Calculated properties

r²SCAN run on LiCa2RhN2 (Pmmm) finished: density = 3.72 g/cm³, energy above competing phases = 22 meV/atom, cohesive energy = 4.19 eV/atom, states at Fermi level = 0.16 per eV per atom
r2SCAN+rVV10 run on Ca3Al2As4 (Pnnm) finished: density = 3.68 g/cm³, energy above competing phases = -28 meV/atom, cohesive energy = 4.08 eV/atom [experiment: Ca3Al2As4 (C2/c): density = 3.71 g/cm³ (X-ray density, X-ray diffraction)]
r²SCAN run on Li2MgB4 (R-3m) finished: density = 1.76 g/cm³, cohesive energy = 4.41 eV/atom, states at Fermi level = 0.196 per eV per atom
r²SCAN run on KLiI2 (Pna21) finished: density = 3.24 g/cm³, energy above competing phases = 31 meV/atom, cohesive energy = 2.75 eV/atom
r2SCAN+rVV10 run on ScIrHCl (Cmcm) finished: density = 6.07 g/cm³, energy above competing phases = 381 meV/atom, cohesive energy = 4.80 eV/atom, states at Fermi level = 0.48 per eV per atom
r²SCAN run on Na4AuPbSb (R3m) finished: density = 5.53 g/cm³, cohesive energy = 2.22 eV/atom, states at Fermi level = 0.389 per eV per atom
r²SCAN run on CsTa(BO3)2 (R3m) finished: density = 4.53 g/cm³, cohesive energy = 6.55 eV/atom
r²SCAN run on CsB6 (Pm-3m) finished: density = 4.00 g/cm³, energy above competing phases = 132 meV/atom, cohesive energy = 5.27 eV/atom, states at Fermi level = 0.23 per eV per atom